{"compound": "amorphous-phase InGaZnO4", "system": "O atom (neighbours Zn at 1.89 Å (which has 4 O), Zn at 1.91 Å (3 O), In at 2.07 Å (5 O); 2.46 Å from the defect) at an O vacancy (charge 0; the missing O was bonded to 1 In, 1 Ga and 1 Zn; nearest metals In at 1.4 Å, Ga at 1.6 Å, Zn at 2.3 Å, Zn at 2.8 Å and Zn at 3.0 Å)", "method": "r2SCAN with a full core hole", "remark": "such values missed their lab check; a learned potential made the glass", "E_onset(with defect) − E_onset(without defect) for the same atom's O K-edge absorption [eV]": 0.11, "E_centroid(with defect) − E_centroid(without defect) for the same atom's O K-edge absorption [eV]": -0.28}
{"compound": "Rh(211) slab with a SiCl adsorbate layer", "system": "surface cell area 1.07 nm²", "method": "optB88-vdW//rev-vdW-DF2", "remark": "the surface itself rearranges; a forced packing, past saturation", "adsorbate formation energy, averaged over all adsorbates at 12.2/nm², with respect to SiH4(g), HCl(g) and H2(g) [eV]": -2.14}
{"compound": "amorphous 3:1:2 indium-gallium-zinc oxide", "system": "O atom (bonded to 3 In and 1 Zn; 3.33 Å from the defect) at an O vacancy holding one H (charge +1; as H on metal; the missing O was bonded to 3 In and 1 Zn; nearest metals Zn at 1.8 Å, In at 2.1 Å, In at 2.5 Å, In at 2.6 Å and Zn at 3.6 Å)", "method": "r2SCAN meta-GGA", "remark": "not checked against measurements; a learned potential made the glass; without the cell's charged background, about 0.2 eV higher per unit of positive charge; with the core hole its sign may differ", "initial-state O 1s core-level shift (CLS) from the mean O binding energy in the defect-free film [eV]": 0.19, "initial-state O 1s core-level binding energy shift relative to the same atom in the defect-free structure [eV]": -0.06}
{"compound": "W adatom on Mo(110)", "method": "transition-state theory on PBEsol with r2SCAN+rVV10's prefactor", "remark": "the same calculation in r2SCAN+rVV10 missed its lab check on barriers", "single-path hopping rate in the most favorable direction at 25 °C [s⁻¹]": 1.4, "single-path hopping rate in the most favorable direction at 100 °C [s⁻¹]": 370, "single-path hopping rate in the most favorable direction at 250 °C [s⁻¹]": 210000, "single-path hopping rate in the most favorable direction at 400 °C [s⁻¹]": 7.1e+06}
{"compound": "Ta substituting for Al at the Σ3 (112)[1-10] symmetric tilt grain boundary in CsCl-type RuAl", "system": "4.59 solute atoms per nm²", "method": "LAK + Landauer transport", "remark": "the same calculation in r2SCAN missed its lab check on pure metals' clean boundaries; may not be converged", "ΔRA relative to the clean boundary [fΩ m²]": 0.225, "RA product [fΩ m²]": 0.922, "mean electron reflection probability [%]": 55.7, "G/A (Landauer) [×10¹⁵ S/m²]": 0.6041}
{"compound": "borosilicate glass (Si30B8O72 model, Si:B = 15:4)", "system": "reaction B-O + HF → B-F + H-O of one molecule with one B-O bond, one representative 1.36 Å B–O bond in a 145° B–O–Si linkage, with 3 O ligands on the attacked B and 1 B and 1 Si on the leaving O", "method": "transition-state theory on r2SCAN+rVV10", "remark": "not checked against measurements; the glass is a bond-switching model; may be several orders of magnitude too high; the attacked bond doesn't fully break; no tunnelling or back reaction", "log₁₀ k (k in s⁻¹, from the reactant complex, 25 °C)": -4.9, "common logarithm of the rate per bond in s⁻¹ at sorption equilibrium with 1 bar of gas at 25 °C": -5.0}
{"compound": "RhOF⁻ + F dissociation channel of electron attachment to an isolated RhOF2 molecule", "method": "PBE0-D3(BJ)//ωB97X-D3(BJ)", "remark": "not checked against measurements", "thermodynamic threshold (T = 0 K) [eV]": 0.63}
{"compound": "an isolated pair of neutral Ni and Sn atoms", "system": "lowest electronic state found, relative to the separate atoms", "method": "scalar-relativistic CCSD(T)", "remark": "not checked against measurements", "interaction energy at a separation of 1.5 Å [eV]": 14.11, "interaction energy at a separation of 1.6 Å [eV]": 7.814, "interaction energy at a separation of 1.8 Å [eV]": 1.180, "interaction energy at a separation of 2 Å [eV]": -1.399}
{"compound": "amorphous indium zinc oxide with an atomic In:Zn ratio of 1:5", "system": "Zn atom (bonded to 4 O; 2.87 Å from the defect) at interstitial H (charge +1; as a hydroxyl; nearest metals Zn at 2.3 Å, Zn at 2.4 Å, Zn at 2.4 Å, Zn at 2.5 Å and Zn at 2.9 Å)", "method": "HSE06 on r2SCAN geometries", "remark": "such values missed their lab check; a learned potential made the glass; includes a lasting rearrangement of the glass", "⁶⁷Zn quadrupole coupling constant (C_Q) [MHz]": 12.7}
{"compound": "bare Ru(0001)", "system": "reaction RuCpEt(CO)2 → C9H9O2Ru* + H* (by C-H scission; RuCpEt(CO)2 = dicarbonyl(cyclopentadienyl)(ethyl)ruthenium) at a full inhibitor layer of acetic acid (bound by AcOH → C2H3O2* + ½ H2; 7.6 per nm²), less one molecule per cell,, 1.57 nm² cell", "method": "rev-vdW-DF2//r2SCAN+rVV10", "remark": "not checked against measurements; a product has no bond to the surface, and might desorb; other bonds change too", "reaction energy before product desorption, relative to the separated reactants [eV]": 0.77}
{"compound": "exchange reaction Ta(CH3)3Cl2(g) + Al(CH3)3(g) → Ta(CH3)4Cl(g) + Al(CH3)2Cl(g)", "method": "r2SCAN-D4//ωB97X-D3(BJ)", "remark": "not checked against measurements", "ΔH_rxn at 298 K [kJ mol⁻¹]": 26.1}
{"compound": "gaseous MoHCl(CO)5", "method": "ωB97X-D3(BJ)", "electric dipole moment [D]": 2.88}
{"compound": "Si (001) (2×1 phase, H-capped elsewhere)", "system": "band of the Si-Cl stretch of Cl bonded to Si (the lower in wavenumber of 2 such; 2 modes per cell) at the reacting site after the step SiH2Cl2(g) → SiH2Cl* + Cl* (at the two atoms of one dimer (bare Si and bare C)), cell area 2.4 nm²", "method": "DFT (PBEsol)", "remark": "the product may have lower forms", "mean length of the bonds involved in the stretch [Å]": 2.067}
{"compound": "gas-phase conversion of SiCl4 to SiH3SiCl3 via silylation by Si2H6 with release of SiH3Cl", "method": "ωB97M-V//ωB97X-D3(BJ)", "Eckart tunnelling factor κ at 100 °C for the highest TS": 1, "Eckart tunnelling factor κ at 200 °C for the highest TS": 1, "Eckart tunnelling factor κ at 300 °C for the highest TS": 1, "Eckart tunnelling factor κ at 400 °C for the highest TS": 1}
{"compound": "bare tungsten(110)", "system": "benzaldehyde adsorbed, 1.13 nm² supercell", "method": "RPBE//r2SCAN+rVV10", "remark": "not checked against measurements", "adsorption energy for molecular (undissociated) adsorption, negative if favorable [eV]": -2.15}
{"compound": "amorphous indium zinc oxide with an atomic In:Zn ratio of 1:2", "system": "O atom (bonded to 2 In and 2 Zn; 1.86 Å from the defect) at interstitial H (charge +1; as a hydroxyl; nearest metals Zn at 2.5 Å, In at 2.5 Å, In at 2.7 Å, In at 2.7 Å and In at 2.8 Å)", "method": "r2SCAN meta-GGA", "remark": "not checked against measurements; a learned potential made the glass; without the cell's charged background, about 0.2 eV higher per unit of positive charge; with the core hole its sign may differ", "initial-state O 1s core-level shift (CLS) from the mean O binding energy in the defect-free film [eV]": 0.45, "initial-state O 1s core-level binding energy shift relative to the same atom in the defect-free structure [eV]": 0.33}
{"compound": "a-SiO2 with a surface OH coverage of 4.1 per nm²", "system": "reaction MoF6 → MoF5* + F* at a full inhibitor layer of butylphosphonic acid (bound by BuPO3H2 + OH* → PC4H10O3* + H2O; 3.4 per nm²), less one molecule per cell,, 1.45 nm² supercell", "method": "r2SCAN+rVV10", "remark": "not checked against measurements; one patch of a glass that a learned potential made; the slab has a lower form", "reaction energy before product desorption, relative to the separated reactants [eV]": -0.26}
{"compound": "tetragonal P42/nmc HfO2 with Ce substituting 6.25% of the cations", "system": "film constrained in plane to the (001) net of the polar phase, biaxially strained by -3%, own lowest-energy orientation, alloy modeled by one Hf30Ce2O64 SQS", "method": "DFT-LDA", "remark": "not checked against measurements", "shortest pseudocubic lattice parameter [Å]": 4.856, "middle pseudocubic lattice parameter [Å]": 5.044, "longest pseudocubic lattice constant [Å]": 5.167}
{"compound": "the reaction AlClI* → AlCl* + I* on Al/Rh-terminated RhAl(110)", "method": "r2SCAN+rVV10//rev-vdW-DF2", "remark": "this method puts whole depositions too far uphill; a pose with a barely broken bond is lower", "Δ_rE for separately adsorbed species [eV]": -0.71}
{"compound": "amorphous Si-O-C network in which 9% of the atoms are C and none are H (model stoichiometry Si42C10O64)", "system": "one Xe atom, lowest-energy site in one cell, centered 3.56 Å from the nearest atom of the pristine glass, shortest contact Xe–O 3.57 Å", "method": "r2SCAN on r2SCAN+rVV10 geometries", "remark": "not checked against measurements; the glass is a bond-switching model", "ΔE_sol (free gas → dissolved state, negative if exothermic) [eV]": -0.07}
{"compound": "single Cu adatom on Ta(110) with 0.25 ML Sb substituted into the top layer", "method": "DFT (PBEsol)", "remark": "not checked against measurements; probably depends on the cell's size; the added element's arrangement is assumed", "surface migration energy by the hopping mechanism, easiest direction [eV]": 0.665}
{"compound": "aqueous cleavage of the Si-O bond of Si(OSi(OH)3)2F-OSi(OH)3 (a cluster model of SiO2) by F⁻", "system": "microsolvated by 3 extra waters, 1 mol/L etchant, associative route", "method": "LC-ωPBE-D3(BJ)/SMD//B3LYP-D4", "remark": "this method missed its lab check", "Gibbs free energy of the reactant complex relative to the separated reactants at 25 °C [kJ mol⁻¹]": -12.0, "Gibbs energy of the addition intermediate at 25 °C measured from the isolated reactants [kJ mol⁻¹]": 21.2, "Gibbs free energy change ΔG on going from the separated reactants to the second TS (Si–O scission) at 25 °C [kJ mol⁻¹]": 62.8, "Gibbs energy ΔG of the post-reactive complex relative to the reactants at infinite separation (25 °C) [kJ mol⁻¹]": 29.9}
{"compound": "H at a subsurface interstitial site of Si-terminated C54-TiSi2(111)", "system": "axes a < b < c, the most weakly bound atom of an adsorbed layer of 10.3 H atoms/nm² (7 per cell), with the others left on the surface, most stable site up to 2.15 Å deep", "method": "rev-vdW-DF2", "remark": "the clean surface is partly reconstructed; the layer reconstructs the surface, and other reconstructions may be lower", "lowest of the three H normal-mode frequencies in a rigid host [1/cm]": 593, "H local vibrational mode (LVM) frequency, middle of three, host frozen [1/cm]": 956, "vibrational wavenumber of H in the frozen host (highest of its three modes) [1/cm]": 1615}
{"compound": "Rh3 cluster adsorbed on clean RuO2(110)", "system": "lowest total energy among the structures sampled, no cluster-surface reaction", "method": "r2SCAN+rVV10", "remark": "this method missed its lab check; the slab's magnetism may be an artefact; its magnetic state differs between methods", "−E_form per atom of the adsorbed cluster, relative to isolated adatoms (positive = stable) [eV]": 0.85, "E_(N−1) + E_1 − E_N (adsorbed clusters and isolated adatom) [eV]": 1.61, "formation energy per metal atom (reference: bulk metal) [eV]": 1.69, "E_bind per atom, free-atom reference (positive = stable) [eV]": 4.09}